Computed values

Within DFT-r2SCAN, monoclinic Sc-Ir-Ni-Pt compound Sc₂IrNiPt₂ in C2/m is found to have a Debye temperature (elastic) of 341.4 K.
Within PET-OMat-S (machine-learned potential), monoclinic Sn₂Ge₃SiC₂ in Pm is found to have a Debye temperature (elastic) of 264.3 K.
Within DFT-PBEsol, RuRhTe4 in P21/c is found to have a Debye temperature (elastic) of 329.2 K.
Within DFT-PBEsol, tetragonal ScIn₂AlN₄ (scandium indium aluminum nitride) in I-4 is found to have a Debye temperature (elastic) of 458.1 K.
Within DFT-r2SCAN, orthorhombic Ba₄Se₃Te in Pmmm is found to have a Debye temperature (elastic) of 204.2 K.
Within DFT-PBEsol, Zr4N in Cmce is found to have a Debye temperature (elastic) of 372.8 K.
Within DFT-PBEsol, Mg2Ga2Al3 in C2/m is found to have a Debye temperature (elastic) of 411.1 K.
monoclinic Cd₅PbS₆ (cadmium lead sulfide) in C2/m was studied in DFT-HSE06, where its Debye temperature (elastic) equals 275.7 K.
tetragonal Y-Pt-Ga-Sn compound Y₄Pt₄GaSn in P4/m was studied in PET-OMAD-S (machine-learned potential), where its Debye temperature (elastic) equals 214.9 K.
Within DFT-PBEsol, monoclinic Sn₂HgO₂Cl₂ in C2/m is found to have a Debye temperature (elastic) of 167.7 K.
Mg5Pt6Al in Immm was studied in DFT-PBEsol, where its Debye temperature (elastic) equals 332.5 K.
TaW2Mo4 in Cm was studied in DFT-PBEsol, where its Debye temperature (elastic) equals 405.1 K.
V5Au in Cmmm was studied in DFT-PBEsol, where its Debye temperature (elastic) equals 402.6 K.
Within DFT-PBEsol, orthorhombic Ti₃Se (titanium selenide) in Cmcm is found to have a Debye temperature (elastic) of 440.0 K.
Within DFT-PBEsol, orthorhombic ScCu₂Si (scandium copper silicide) in Cmcm is found to have a Debye temperature (elastic) of 453.4 K.
Within DFT-PBEsol, rhombohedral Cs₄KH₅ (cesium potassium hydride) in R-3m is found to have a Debye temperature (elastic) of 163.8 K.